Simulation summary

crystal  symmetry  method  result
hexagonal PbCuSm  P6_3mc  DFT (r2SCAN)  elongation of the equilibrium shape 1; flatness of the equilibrium shape 1.177; mean surface energy of the equilibrium shape 1.12 J/m²; formation energy of a 5 nm particle -0.324 eV per atom; sphericity of the equilibrium shape 0.95
B2 GaRu  Pm-3m  DFT (r2SCAN)  elongation of the equilibrium shape 1; flatness of the equilibrium shape 1; mean surface energy of the equilibrium shape 1.933 J/m²; formation energy of a 5 nm particle -0.115 eV per atom; sphericity of the equilibrium shape 0.93
tetragonal PdWTi2  P4/mmm  DFT (r2SCAN)  elongation of the equilibrium shape 1; flatness of the equilibrium shape 1.23; mean surface energy of the equilibrium shape 2.34 J/m²; formation energy of a 5 nm particle -0.065 eV per atom; sphericity of the equilibrium shape 0.96
CdI2-type zirconium(IV) telluride  -  r2SCAN+rVV10  elongation of the equilibrium shape 1; flatness of the equilibrium shape 3.219; share of the equilibrium shape on its main form of face 54 %; mean surface energy of the equilibrium shape 0.36 J/m²; formation energy of a 5 nm particle -0.947 eV per atom; sphericity of the equilibrium shape 0.75
wurtzite mercury(II) sulfide  P6_3mc  r2SCAN+rVV10  elongation of the equilibrium shape 1.61; flatness of the equilibrium shape 1; mean surface energy of the equilibrium shape 0.333 J/m²; formation energy of a 5 nm particle -0.128 eV per atom; sphericity of the equilibrium shape 0.92
orthorhombic ZnTi3N  Cmcm  DFT (r2SCAN)  elongation of the equilibrium shape 1.04; flatness of the equilibrium shape 1.17; share of the equilibrium shape on its main form of face 30 %; mean surface energy of the equilibrium shape 2.166 J/m²; formation energy of a 5 nm particle -0.772 eV per atom; sphericity of the equilibrium shape 0.94
tetragonal CoTa4Ge  P4/mcc  DFT (r2SCAN)  elongation of the equilibrium shape 1; flatness of the equilibrium shape 1.016; mean surface energy of the equilibrium shape 2.68 J/m²; formation energy of a 5 nm particle 0.029 eV per atom; sphericity of the equilibrium shape 0.97
rhombohedral Ga2Zr5C3  R-3m  DFT (r2SCAN)  elongation of the equilibrium shape 1.14; flatness of the equilibrium shape 1; share of the equilibrium shape on its main form of face 44 %; mean surface energy of the equilibrium shape 1.931 J/m²; formation energy of a 5 nm particle -0.627 eV per atom; sphericity of the equilibrium shape 0.92